Calculated properties

According to transition-state theory on rev-vdW-DF2//r2SCAN+rVV10, the reaction Ru(chd)(CO)3 → Ru(chd)(CO)2* + CO* (Ru(chd)(CO)3 = tricarbonyl(1,3-cyclohexadiene)ruthenium) at a full inhibitor layer of 3-hexyne (bound by hexyne → C6H9* + ½ H2; 2.8 per nm²) on clean (100) surface of TiN (supercell area 1.78 nm², p_gas = 10 Pa) (remark: not checked against measurements; from a constrained structure, not a true saddle; with estimated vibrations) has a k_B T² d ln k/dT for the reaction from the adsorbed state at 250 °C of 1.35 eV, a decadic logarithm of the rate coefficient in s⁻¹ for reaction out of the adsorbed state at 250 °C of 0.1, a log10 of the backward rate constant (s⁻¹) at 250 °C of 11.2 and a base-10 logarithm of the per-site forward rate in s⁻¹ at 250 °C, assuming no reverse reaction of -11.9. According to transition-state theory on rev-vdW-DF2//r2SCAN+rVV10, the reaction O-H* + Cu(dmap)2 → O-Cu(dmap)* + Hdmap (Cu(dmap)2 = bis(1-dimethylamino-2-propoxo)copper) at a full inhibitor layer of (dimethylamino)trimethylsilane (bound by SiMe3(NMe2) + H* → SiC3H9* + C2H7N; 0.7 per nm²) on amorphous SiO2 with a methylated surface, used as a model of SiOCH, having 2.8 Si-CH3 and 1.4 OH per square nanometer (supercell area 1.45 nm², p_gas = 10 Pa) (remark: not checked against measurements; one patch of a glass that a learned potential made; the slab may have a lower form; with estimated vibrations) has a k_B T² d ln k/dT for the reaction from the adsorbed state at 250 °C of 0.61 eV, a decadic logarithm of the rate coefficient in s⁻¹ for reaction out of the adsorbed state at 250 °C of 6.4, a log10 of the backward rate constant (s⁻¹) at 250 °C of 11.2, an Arrhenius-form activation energy for release of the gaseous product from the surface at 250 °C of 0.85 eV, a log10(k_des/s⁻¹) of the gaseous product at 250 °C of 11.1 and a log10 of the reactive sticking coefficient at 250 °C of -6.5. At the transition-state theory on r2SCAN+rVV10 level, the reaction MoCl5 → MoCl4* + Cl* at a full inhibitor layer of butylphosphonic acid (bound by BuPO3H2 → PC4H10O3* + ½ H2; 5.4 per nm²) on clean (0001) surface of cobalt (supercell area 1.47 nm², p_gas = 10 Pa) (remark: not checked against measurements; a surface atom is drawn up, over an unknown barrier; an upper limit; from a constrained structure, not a true saddle; the adsorbed precursor is ionized, so this holds only at about one per cell; the true top may be higher; with estimated vibrations) shows a k_B T² d ln k/dT for the reaction from the adsorbed state at 400 °C of 3.13 eV, a log10 A (s⁻¹), reaction from the adsorbed state, 400 °C of 12.1 and a decadic logarithm of the rate coefficient in s⁻¹ for reaction out of the adsorbed state at 400 °C of -11.3. According to transition-state theory on r2SCAN+rVV10, the reaction [C4H9O3P]H* + Ru(EtCp)2 → [C4H9O3P]Ru(EtCp)* + EtCpH (Ru(EtCp)2 = bis(ethylcyclopentadienyl)ruthenium) at a full inhibitor layer of butylphosphonic acid (bound by BuPO3H2 → PC4H10O3* + H*; 2.8 per nm²) on native cobalt oxide, modelled as wurtzite CoO(0001) with 5.7 bridging OH/nm² (supercell area 1.40 nm², p_gas = 10 Pa) (remark: not checked against measurements; an unconfirmed saddle; with estimated vibrations) has a k_B T² d ln k/dT for the reaction from the adsorbed state at 250 °C of 2.01 eV, a log10 A (s⁻¹), reaction from the adsorbed state, 250 °C of 13.3, a decadic logarithm of the rate coefficient in s⁻¹ for reaction out of the adsorbed state at 250 °C of -6.0, a log10 of the backward rate constant (s⁻¹) at 250 °C of 6.0 and a base-10 logarithm of the per-site forward rate in s⁻¹ at 250 °C, assuming no reverse reaction of -11.7. According to transition-state theory on HSE06-D3(BJ)//r2SCAN+rVV10, the reaction O-H* + MoCl5 → O-MoCl4* + HCl (with that O pulled off the surface) on hydroxylated monoclinic HfO2(-111), with 2.3 terminal OH and 2.3 bridging OH per nm² (1.31 nm² cell, gas at 10 Pa) (remark: r2SCAN+rVV10 missed its lab check on sticking probabilities; a lower path may exist; includes a rearrangement of the surface; other bonds change too; with estimated vibrations) has a k_B T² d ln k/dT for the reaction from the adsorbed state at 250 °C of 1.34 eV and a decadic logarithm of the rate coefficient in s⁻¹ for reaction out of the adsorbed state at 250 °C of 0.1. According to transition-state theory on rev-vdW-DF2//r2SCAN+rVV10, the reaction HfCp(OMe)3 → Hf(OMe)3* + C5H5* (HfCp(OMe)3 = (cyclopentadienyl)trimethoxohafnium) at a full inhibitor layer of aniline (bound by aniline → C6H6N* + ½ H2; 5.4 per nm²), less one molecule per cell, on clean (111) surface of copper (supercell area 1.48 nm², p_gas = 10 Pa) (remark: not checked against measurements; from a constrained structure, not a true saddle; the top may be a constrained point on the way into the layer; with estimated vibrations) has a k_B T² d ln k/dT for the reaction from the adsorbed state at 250 °C of 2.02 eV, a decadic logarithm of the rate coefficient in s⁻¹ for reaction out of the adsorbed state at 250 °C of -8.6, a log10 of the backward rate constant (s⁻¹) at 250 °C of 2.7 and a base-10 logarithm of the per-site forward rate in s⁻¹ at 250 °C, assuming no reverse reaction of -19.1. According to transition-state theory on optB88-vdW//r2SCAN+rVV10, the reaction [C8H17S]* + Mo(CO)6 → [C8H17S]Mo(CO)5* + CO at a full inhibitor layer of 1-octanethiol (bound by OctSH → C8H17S* + ½ H2; 6.1 per nm²) on clean (110) surface of tungsten (supercell area 1.48 nm², p_gas = 10 Pa) (remark: not checked against measurements; from a constrained structure, not a true saddle; with estimated vibrations) has a k_B T² d ln k/dT for the reaction from the adsorbed state at 250 °C of 5.11 eV, a decadic logarithm of the rate coefficient in s⁻¹ for reaction out of the adsorbed state at 250 °C of -39.2 and a log10 of the reactive sticking coefficient at 250 °C of -52.8. At the transition-state theory on rev-vdW-DF2//r2SCAN+rVV10 level, the reaction Ru(acac)3 → Ru(acac)2* + acac* (Ru(acac)3 = tris(acetylacetonato)ruthenium) at a full inhibitor layer of (dimethylamino)trimethylsilane (bound by SiMe3(NMe2) → SiC5H14N* + ½ H2; 1.9 per nm²), less one molecule per cell, on clean (0001) surface of ruthenium (supercell area 1.57 nm², p_gas = 10 Pa) (remark: not checked against measurements; with estimated vibrations) shows a k_B T² d ln k/dT for the reaction from the adsorbed state at 250 °C of 0.50 eV, a decadic logarithm of the rate coefficient in s⁻¹ for reaction out of the adsorbed state at 250 °C of 8.3, a log10 of the backward rate constant (s⁻¹) at 250 °C of -1.3 and a base-10 logarithm of the per-site forward rate in s⁻¹ at 250 °C, assuming no reverse reaction of -2.8.